DFT results

## monoclinic HfO2 (P21/c), (Si_Hf–Ti_Hf) defect complex, +1 charge state, S = 1/2, symmetry close to C1
PBEsol on HSE06 geometries results
remark: a lower, rearranged state exists
net spin on all the Hf atoms: -0.01 electrons
net spin on all the O atoms: 1.01 electrons
net spin on all the Si atoms: -0.01 electrons
net spin on all the Ti atoms: 0.00 electrons